Compound & Symmetry & System & Method & Result \\
\hline
MnCoIrSn & Pmmm & - & GGA-PBEsol & magnetization M 1.2 Bohr magnetons per atom \\
CB4Cl6O & R3m & under an applied pressure of 4.5 GPa & r2SCAN+D3(BJ) & ΔV/V0 -18.87 % \\
ZnCdSn2P3Sb & P1 & in the MgZnSn2P3Sb lattice & PBE0 & theoretical Eg^dir 1.583 eV \\
W2V3C5 & P-6m2 & - & r²SCAN & E_f -0.2 eV per atom \\
Ni2Zn2Ge & P-3m1 & - & GGA-PBEsol & lowest zone-centre optic mode frequency (negative when imaginary) 122.7 cm⁻¹ \\
CuGePO & R3m & - & GGA-PBEsol & lowest zone-centre optic mode frequency (negative when imaginary) 37.81 cm⁻¹ \\
NaBiSe2 & R-3m & - & GGA-PBEsol & theoretical Eg^dir 1.218 eV \\
Au4CuGaAs & P4/mmm & - & r²SCAN & theoretical Eg 0.0 eV \\
BaSe3 (barium triselenide) & C2/m & - & r²SCAN & E_f -1.1 eV per atom \\
CaGe4O9 & C2 & -1% biaxial strain in the (010) plane & HSE & theoretical Eg^dir 5.250 eV \\
In4Ga3AlP8 & P-4m2 & - & sX-LDA & theoretical Eg^dir 1.445 eV \\
NaCdIrH6 & F-43m & - & revTPSS & volume 9 Å³/atom \\